Computed values

a-InGaZnO₄ (cooling rate 270 K/ps), O atom (bonded to 1 In, 1 Ga and 1 Zn; 2.77 Å from the defect) at an O vacancy holding one H (charge -1; as H on metal; the missing O was bonded to 2 In, 1 Ga and 1 Zn; nearest metals Zn at 1.8 Å, In at 1.8 Å, Ga at 1.9 Å, In at 2.7 Å and Ga at 3.3 Å); HSE06 on r2SCAN geometries (remark: such values missed their lab check; a learned potential made the glass; it may ionize in a larger cell; metals trap two of the electrons, and in HSE06 such forms are almost never as stable as charge +1; includes a lasting rearrangement of the glass); NQCC C_Q for ¹⁷O: 5.65 MHz